Simulation summary

scalar-relativistic LDA run on isolated Al⁰–V⁰ atom pair, lowest electronic state found, relative to the separate atoms (remark: not checked against measurements) finished: E_int at R = 0.45 Å = 872.1 eV, E_int at R = 0.5 Å = 641.9 eV, E_int at R = 0.6 Å = 376.3 eV, E_int at R = 0.7 Å = 240.1 eV, E_int at R = 0.8 Å = 159.2 eV, E_int at R = 0.9 Å = 103.3 eV
RPBE on rescaled r²SCAN geometries run on orthorhombic NiSi (Pnma), P interstitial migration, at rest P takes a site of Ni and pushes that atom out (remark: not checked against measurements; reaching this path from the most stable site may cost more) finished: [010] migration barrier ΔE_mig without zero-point vibrational energy (ZPVE) = 1.45 eV, diffusion barrier along [010] with r2SCAN zero-point correction = 1.44 eV
scalar-relativistic r²SCAN run on an isolated pair of neutral H and Cr atoms, lowest electronic state found, spin-unrestricted finished: excess of α over β electrons at an interatomic distance of 1.2 Å = 5, excess of α over β electrons at an interatomic distance of 1.3 Å = 5
HSE06 on r²SCAN geometries run on a-In–Ga–Zn–O with cation ratio In:Ga:Zn = 2:1:1, In atom (neighbours O at 2.09, 2.12, 2.19, 2.24 and 2.33 Å; H at 2.07 Å; nearest metal Zn at 3.05 Å; 2.07 Å from the defect) at interstitial H (charge 0; as H on metal; nearest metals Zn at 1.7 Å, In at 2.1 Å, Zn at 2.6 Å, In at 2.8 Å and In at 3.0 Å) (remark: a learned potential made the glass; the structure isn't a minimum in HSE06; this method's Ga and In couplings were 30 to 70% too small in two measured radicals; the isotropic part lacks core polarization; this form is never the stable one in HSE06) finished: A_iso(¹¹⁵In) = -162 MHz, smallest-magnitude principal value of the ¹¹⁵In hyperfine tensor = -140 MHz, principal hyperfine parameter A_ii of ¹¹⁵In (second largest in magnitude) = -172 MHz, A_max(¹¹⁵In) (hyperfine principal value of largest magnitude) = -176 MHz
r²SCAN+rVV10 run on (Mg, H) co-doped anatase TiO2 (1 Mg_Ti + 2 H_i in 8 f.u.), lowest arrangement found, stress-free, space group P1, the ideal anatase cell's axes a ≤ b (remark: not checked against measurements; includes local shifts around the defects) finished: mean Ti polar displacement along the a axis = 0.005 Å, polar displacement parallel to b averaged over titanium sites = 0.035 Å, average Ti polar off-centering along c = 0.002 Å, polarization estimated from nominal ionic charges = 3.5 μC/cm²
r²SCAN-D4//ωB97X-D3(BJ) run on loss of H⁻ from OCH2CF3 on gas-phase electron attachment to leave neutral CF3CHO, parent molecule: 2,2,2-trifluoroethoxyl radical (remark: not checked against measurements) finished: minimum energy thermochemically required for the reaction at 0 K = 0.52 eV
rev-vdW-DF2 run on the reaction Ru(Cp)* → Ru(cyclo[CCHCHCHCH])* + H* on Ru/Si-terminated CsCl-type RuSi(110) (remark: this method puts whole depositions too far uphill) finished: ΔE of reaction with adsorbates at infinite separation = 0.67 eV
B3LYP-D4/C-PCM run on fourth intermediate in the aqueous cleavage of the Si-N bond of Si(NH2)2(OH)-NHSiH3 (a cluster model of silicon nitride) by HF with HCl, 3 further explicit waters, etchant at 1 mol/L, its parts already together, associative path; at this point: adduct finished: Si–N_LG distance (LG: leaving group) = 1.954 Å, new-bond length d(Si–F) = 1.711 Å, ∠(new ligand–central atom–leaving group) = 88 deg
r2SCAN meta-GGA run on tetragonal MoSi2 (I4/mmm), V substituting for Mo at the (110) stacking fault, with a shift of 1/4[1-11] (remark: not checked against measurements) finished: ΔE_seg (site adjacent to the fault plane, nearest position, negative = segregation favored) = -0.120 eV
r²SCAN+rVV10 run on Al(111) whose terrace holds 8.2 H atoms per nm², etch step *AlH + *H → AlH2(g) (the Al is an adatom, and takes H from the terrace), 1.10 nm² cell finished: Al-H separation at the saddle point (bond formed in the reaction) = 2.39 Å, length of the shortest of 3 scissile Al-H bonds in the transition-state geometry = 1.75 Å, length of the longest of 3 scissile Al-H bonds in the transition-state geometry = 3.05 Å, lower bound on the barrier's imaginary frequency along the reaction coordinate at the transition state = 718 1/cm
LAK on r²SCAN geometries run on a-In–Ga–Zn–O with cation ratio In:Ga:Zn = 2:1:3, O atom (bonded to 1 In and 3 Zn; 3.69 Å from the defect) at interstitial H (charge +1; as a hydroxyl; nearest metals Zn at 2.3 Å, Zn at 2.3 Å, Zn at 2.7 Å, Zn at 2.7 Å and Ga at 2.8 Å) (remark: such values missed their lab check; a learned potential made the glass) finished: C_Q(¹⁷O) = 4.53 MHz
r²SCAN+rVV10 run on vacancy-compensated Y-doped Pca2₁ ZrO2, Y on 12.5% of cation sites and vacancies on 3.12% of O sites, (111) film at +2% biaxial strain, one quasi-random Zr28Y4O62 cell (remark: the polar phase is strongly distorted; a more distorted form of the stress-free polar phase is lower) finished: Born effective charge Z* of Y (average) = 3.98 e, Born effective charge Z* of Zr (average) = 5.29 e, Born effective charge Z* of O (average) = -2.65 e